Calculated properties

SevenNet-0 (machine-learned potential) run on SnO2, substitutional antimony on the tin site in a sheet, 1 in 12 finished: substitution energy = 1.22 eV
GGA-PBEsol run on Y8As4P3S [R-3m], substitutional antimony on the phosphorus site, 1 in 6 finished: substitution energy = 1.42 eV